DFT results

adsorbed Ni 4-mer on O-modified Ru(0001) (2×2 adlayer, θ = 1/4, hcp threefold sites), most stable isomer lying flat on the surface / r2SCAN+rVV10 (remark: the program warned about an electronic state; the slab's magnetism may be an artefact) / shortest Ni-Ni distance within the cluster 2.33 Å / shortest distance to a surface O atom 1.92 Å / net Bader charge on the cluster 0.85 e / net Hirshfeld spin moment on the cluster 3.1 μB / adhesion energy against the free cluster frozen in this shape (positive if bound) 9.33 eV
5-atom nickel nucleus on the clean GaN(101̄0) surface, minimum-energy piled-up or vertical arrangement / r2SCAN+rVV10 (remark: the program warned about an electronic state) / shortest Ni-Ni distance within the cluster 2.25 Å / shortest distance to a surface N atom 1.98 Å / net Bader charge on the cluster 0.57 e / net Hirshfeld spin moment on the cluster 0.0 μB / adhesion energy against the free cluster frozen in this shape (positive if bound) 8.13 eV